Task: estimate the LDA result for Sc-doped polar orthorhombic Hf0.5Zr0.5O2 (Pca2₁) with Sc on 6.25% of cation sites and charge-compensating vacancies on 1.56% of O sites ((001)-oriented film, ε = 0% (biaxial), one Hf15Zr15Sc2O63 special quasirandom structure, monodomain, x1 along the long cell axis, x3 along P referenced to fluorite) (remark: not checked against measurements).
Answer: piezoelectric strain coefficient d33,f of a clamped thin film, normal to the film plane -3.66 pm/V

Q: What does LAK on r²SCAN geometries give for an O atom (bonded to 1 In, 1 Ga and 1 Zn; 3.55 Å from the defect) at an O vacancy holding two H (charge +2; as one H on metal and a hydroxyl; the missing O was bonded to 1 In, 1 Ga and 2 Zn; nearest metals Ga at 1.8 Å, Zn at 2.1 Å, In at 2.5 Å, Zn at 2.9 Å and Zn at 3.5 Å) in amorphous In-Ga-Zn oxide (In:Ga:Zn = 4:2:3) (remark: such values missed their lab check; a learned potential made the glass; the sign means little, as η is near 1)?
A: The electric quadrupole coupling constant C_Q of the O-17 nucleus is -2.76 MHz.

Q: What does r2SCAN give for the oxygen–hydrogen complex (O_N–H_i) in gallium nitride (charge 0, Cs symmetry, local vibrational mode: the 3rd highest of 4)?
A: The mode frequency (harmonic) is 1128 cm^-1 and the harmonic frequency with the defect's H replaced by D is 849 cm^-1.

Q: What does r2SCAN give for a gallium-site vacancy in monoclinic gallium(III) oxide (Ga site, CN = 4 (O), d_avg = 1.84 Å, M = 1 μB (q = -2), 0 μB (q = -3), metastable at q = -3) (remark: one charge is never the lowest (negative U); the host also self-traps holes; such energies were too low in their lab check)?
A: The vertical optical emission energy, defect to valence band, charge -3 before capture is 0.66 eV and the E_abs for hole photoemission to the valence band from q = -2 (vertical) is 2.64 eV.